Calculated properties

compound & space group & case & theory & remark & result \\
\hline
cubic O6Sc3Y & Ia-3 & Mg_Sc & r2SCAN with HSE06 band edges & - & unpaired electrons (charge +1) 0.00; unpaired electrons (charge 0) 1; unpaired electrons (charge -1) 0.00 \\
BiCuPdSe3 & P212121 & Se vacancy, site 4a at 0.23 0.13 0.91 & r2SCAN with HSE06 band edges & further charges may be stable & unpaired electrons (charge +1) 1; unpaired electrons (charge 0) 0.00 \\
cubic Al2Mg3O12Si3 & Ia-3d & Al_Si & r2SCAN with HSE06 band edges & further charges may be stable & unpaired electrons (charge 0) 1; unpaired electrons (charge -1) 0.00 \\
tetragonal Al2AsSb & I-42d & V_Al & r2SCAN+rVV10 with HSE06 band edges & further charges may be stable & unpaired electrons (charge +1) 0.00; unpaired electrons (charge 0) 3; unpaired electrons (charge -1) 2; unpaired electrons (charge -2) 1; unpaired electrons (charge -3) 0.00 \\
monoclinic Bi2O6S & C2/c & O_i & r2SCAN with HSE06 band edges & - & unpaired electrons (charge +2) 2; unpaired electrons (charge +1) 1; unpaired electrons (charge 0) 0.00; unpaired electrons (charge -2) 0.00 \\
tetragonal Cu2MgSnTe4 & I-4 & Mg_Sn & r2SCAN+rVV10 with HSE06 band edges & further charges may be stable & unpaired electrons (charge -1) 1; unpaired electrons (charge -2) 0.00 \\
monoclinic Li2HfO3 (lithium hafnate) & C2/c & Hf_i & r2SCAN with HSE06 band edges & further charges may be stable & unpaired electrons (charge +4) 0.00; unpaired electrons (charge +2) 0.00; unpaired electrons (charge 0) 0.00; unpaired electrons (charge -1) 1; unpaired electrons (charge -2) 0.00 \\
monoclinic As2Hf2IrRh & Pm & N_As, site 1b at 0.12 0.5 0.88 & r2SCAN with HSE06 band edges & - & unpaired electrons (charge 0) 0.00; unpaired electrons (charge -1) 1 \\
trigonal CsO8Se2Y & P-3m1 & F_O, site 2d at 1/3 2/3 0.09 & r2SCAN with HSE06 band edges & The perfect crystal gains by a distortion that a defect or a carrier set off in another calculation, so it is probably unstable at 0 K, and these numbers are for the undistorted form & unpaired electrons (charge +1) 0.00; unpaired electrons (charge 0) 1; unpaired electrons (charge -1) 0.00 \\
tetragonal AgGaMg2Te4 & I-42m & Ni_Mg & r2SCAN+rVV10 with HSE06 band edges & - & unpaired electrons (charge +1) 3; unpaired electrons (charge 0) 2; unpaired electrons (charge -1) 1 \\
Hf3TiO8 & I-42m & Ti on Hf's site, site 4d at 0 0.5 0.25 & r2SCAN with HSE06 band edges & further charges may be stable & unpaired electrons (charge +3) 1; unpaired electrons (charge +2) 0.00; unpaired electrons (charge 0) 0.00; unpaired electrons (charge -1) 1 \\
CdZn4Se5 & R3m & Zn vacancy, site 3a at 0 0 0.4 & r2SCAN with HSE06 band edges & further charges may be stable & unpaired electrons (charge -1) 1; unpaired electrons (charge -2) 0.00 \\
monoclinic CaHNaO4Si & P2_1 & V_Ca & r2SCAN with HSE06 band edges & - & unpaired electrons (charge +1) 1; unpaired electrons (charge 0) 0.00; unpaired electrons (charge -1) 1; unpaired electrons (charge -2) 0.00 \\
monoclinic GaO5SrTa & C2/c & V_Ga & r2SCAN with HSE06 band edges & further charges may be stable & unpaired electrons (charge +3) 0.00; unpaired electrons (charge +2) 1; unpaired electrons (charge -2) 1; unpaired electrons (charge -3) 0.00 \\
h-boron nitride & - & Ge_B & r2SCAN+rVV10 with HSE06 band edges & The perfect crystal gains by a distortion that a defect or a carrier set off in another calculation, so it is probably unstable at 0 K, and these numbers are for the undistorted form & unpaired electrons (charge +1) 0.00; unpaired electrons (charge 0) 1; unpaired electrons (charge -1) 0.00 \\
TiGeO4 & P21/c & Cl on O's site, site 4e at 0.35 0.7 0.66 & r2SCAN with HSE06 band edges & further charges may be stable & unpaired electrons (charge +1) 0.00; unpaired electrons (charge 0) 1 \\
monoclinic Ag2BaF6Pd & C2/m & Ba_Ag & r2SCAN with HSE06 band edges & further charges may be stable & unpaired electrons (charge +1) 0.00; unpaired electrons (charge 0) 1 \\
chalcopyrite GaAlAs2 & I-42d & As on Ga's site & r2SCAN with HSE06 band edges & further charges may be stable & unpaired electrons (charge +2) 0.00; unpaired electrons (charge +1) 1; unpaired electrons (charge 0) 0.00 \\
cubic CoH6KSr & F-43m & Sr_K & r2SCAN with HSE06 band edges & further charges may be stable & unpaired electrons (charge +1) 0.00; unpaired electrons (charge 0) 1 \\
cubic diamond (carbon) & - & Zn_C & r2SCAN with HSE06 band edges & - & unpaired electrons (charge 0) 2; unpaired electrons (charge -1) 1; unpaired electrons (charge -2) 0.00 \\
rhombohedral samarium oxyfluoride & - & V_F & r2SCAN with HSE06 band edges & further charges may be stable & unpaired electrons (charge +1) 0.00; unpaired electrons (charge 0) 1; unpaired electrons (charge -1) 0.00 \\
orthorhombic Li4GeO4 (lithium orthogermanate) & Cmcm & Sb_Ge & r2SCAN with HSE06 band edges & - & unpaired electrons (charge +1) 0.00; unpaired electrons (charge 0) 1; unpaired electrons (charge -1) 0.00 \\
rhombohedral BaGeF6 (barium hexafluorogermanate) & R-3m & Cr_Ge & r2SCAN with HSE06 band edges & Its formation energy is below zero at every Fermi level, so either the crystal takes up this defect in bulk, or a competing phase that would limit it isn't listed & unpaired electrons (charge +1) 1; unpaired electrons (charge 0) 2; unpaired electrons (charge -1) 3; unpaired electrons (charge -3) 3; unpaired electrons (charge -4) 2 \\
ilmenite lithium niobate & - & F_O & r2SCAN with HSE06 band edges & - & unpaired electrons (charge +1) 0.00; unpaired electrons (charge 0) 1; unpaired electrons (charge -1) 0.00 \\